Crystal & Space group & Method & Mean atomic volume [Å³ per atom] \\
\hline
IrZn$_7$Ge$_8$As$_{12}$P$_4$ & P1, #1 & r²SCAN & 21.9 \\